Computed values

Q: What does r²SCAN+rVV10 give for hexagonal V2AlC(0001) grown on tetragonal BiOF(001) (remark: this method failed a lab check: work of separation)?
A: The interfacial work of separation is 1.76 J m-2.

Task: estimate the r²SCAN+rVV10 result for enargite-type Cu3PSe4(010) grown on orthorhombic Rb2Se3(110).
Answer: interfacial work of separation 0.41 J m-2, shortest interatomic distance across the interface 2.38 Å and dipole-induced potential shift at the interface 1.33 eV

Task: estimate the r²SCAN+rVV10 result for trigonal CaMg2Sb2(0001) grown on monoclinic La2SiO5(010).
Answer: interfacial work of separation 0.95 J m-2, shortest interatomic distance across the interface 1.93 Å and dipole-induced potential shift at the interface 1.04 eV

Task: estimate the r²SCAN+rVV10 result for rhombohedral BaTiO3(11-20) grown on orthorhombic InGaN2(100) [wurtzite (11-20)].
Answer: interfacial work of separation 1.41 J m-2 and shortest interatomic distance across the interface 1.89 Å

Q: What does r²SCAN+rVV10 give for cubic ErSb(100) grown on cubic HfO2(111) (remark: this method failed a lab check: work of separation)?
A: The interfacial work of separation is 0.99 J m-2.

Task: estimate the r²SCAN+rVV10 result for double perovskite Ca3WO6(001) grown on orthorhombic AlGaN2(010) [wurtzite (10-10)].
Answer: interfacial work of separation 1.57 J m-2, shortest interatomic distance across the interface 1.88 Å and dipole-induced potential shift at the interface -2.29 eV

Q: What does r²SCAN+rVV10 give for I4/mmm Ba2ZrO4(110) on Pnma SrZnO2(001)?
A: The interfacial work of separation is 1.65 J m-2, the shortest interatomic distance across the interface is 2.17 Å and the dipole-induced potential shift at the interface is -0.57 eV.

Task: estimate the r²SCAN+rVV10 result for cubic YSe(100) grown on orthorhombic Ta5B6(111).
Answer: interfacial work of separation 2.30 J m-2, shortest interatomic distance across the interface 2.44 Å and CPD -1.82 eV

Q: What does r²SCAN+rVV10 give for C2/m TaSb2(20-1) on I4/mmm TiAl3(112)?
A: The interfacial work of separation is 1.92 J m-2, the shortest interatomic distance across the interface is 2.65 Å and the CPD is 0.65 eV.

Q: What does r²SCAN+rVV10 give for tetragonal AgAlS2(103) grown on tetragonal AgInS2(103)?
A: The interfacial work of separation is 1.61 J m-2, the shortest interatomic distance across the interface is 2.25 Å and the dipole-induced energy shift at the interface is 0.65 eV.

Q: What does r²SCAN+rVV10 give for body-centered cubic Ag3PO4(100) grown on B1 MgO(100)?
A: The interfacial work of separation is 0.92 J m-2, the shortest interatomic distance across the interface is 2.09 Å and the dipole-induced potential shift at the interface is 0.68 eV.

Task: estimate the r²SCAN+rVV10 result for α-Al(110) grown on trigonal BaZnO2(01-12) (remark: this method failed a lab check: work of separation).
Answer: interfacial work of separation 1.76 J m-2

Task: estimate the r²SCAN+rVV10 result for C49 ZrSi2(021) grown on rhombohedral BiFeO3(11-20) (remark: this method failed a lab check: work of separation).
Answer: interfacial work of separation 2.33 J m-2

Q: What does r²SCAN+rVV10 give for the Pd(111)/MgSiN2(010) interface (remark: this method failed its lab check)?
A: The interfacial work of separation is 2.07 J m-2, the adhesion work (no more than twice the surface energy of the metal) is 2.07 J m-2 and the Young's contact angle is 84 °.

Task: estimate the r²SCAN+rVV10 result for F-43m CuBr(110) on P-4m2 AlGaAs2(112) [zincblende (110)], fit 2.
Answer: interfacial work of separation 0.99 J m-2, shortest interatomic distance across the interface 2.28 Å and dipole-induced energy shift at the interface -0.11 eV

Task: estimate the r²SCAN+rVV10 result for the TiN(001)/HfSi2(101) interface.
Answer: interfacial work of separation 1.58 J m-2, adhesion work (no more than twice the surface energy of the metal) 1.58 J m-2, Young's contact angle 97 ° and interfacial spacing d 2.33 Å

Task: estimate the r²SCAN+rVV10 result for sodalite-type Ca4Al6O13(100) grown on tetragonal Cu2HgSiTe4(001).
Answer: interfacial work of separation 0.56 J m-2, shortest interatomic distance across the interface 1.89 Å and dipole-induced potential shift at the interface -0.93 eV

Q: What does r²SCAN+rVV10 give for full-Heusler Co2MnAl(100) grown on tetragonal Ba2ZrO4(001) (remark: this method failed a lab check: work of separation)?
A: The interfacial work of separation is 1.53 J m-2.

Task: estimate the r²SCAN+rVV10 result for monoclinic InTaO4(11-1) grown on monoclinic SrNb2O6(011).
Answer: interfacial work of separation 0.87 J m-2, shortest interatomic distance across the interface 2.13 Å and dipole-induced potential shift at the interface 1.59 eV

Q: What does r²SCAN+rVV10 give for Ag(001) on Ta-ended TaN(0001) (ε-TaN structure)?
A: The interfacial work of separation is 3.51 J m-2, the adhesion work (no more than twice the surface energy of the metal) is 2.59 J m-2, the Young's contact angle is 0 ° and the interfacial spacing d is 2.18 Å.

Q: What does r²SCAN+rVV10 give for the TiN(001)/Ga-terminated Ti2GaC(0001) interface?
A: The interfacial work of separation is 1.52 J m-2, the adhesion work (no more than twice the surface energy of the metal) is 1.52 J m-2, the Young's contact angle is 99 ° and the interfacial spacing d is 2.39 Å.

Task: estimate the r²SCAN+rVV10 result for tetragonal AlInAs2(100) [zincblende (110)] grown on monoclinic TiS3(001).
Answer: interfacial work of separation 0.40 J m-2, shortest interatomic distance across the interface 2.28 Å and dipole-induced potential shift at the interface -0.87 eV

Q: What does r²SCAN+rVV10 give for tetragonal MgSiAs2(110) grown on tetragonal AgGaSe2(110)?
A: The interfacial work of separation is 1.34 J m-2, the shortest interatomic distance across the interface is 2.35 Å and the dipole-induced energy shift at the interface is -0.21 eV.

Q: What does r²SCAN+rVV10 give for orthorhombic Rh2O3(010) grown on monoclinic Ca3V2O8(100)?
A: The interfacial work of separation is 2.15 J m-2, the shortest interatomic distance across the interface is 2.05 Å and the dipole-induced potential shift at the interface is 0.78 eV.